## ordered CsUO3Br0.5Cl0.5 (space group Pm)
DFT-HSE06 results
remark: doubtful: it includes the strain energy of another functional's geometry
formation energy referenced to the P21/m phases of CsUO3Cl and CsUO3Br: 0.706 meV per atom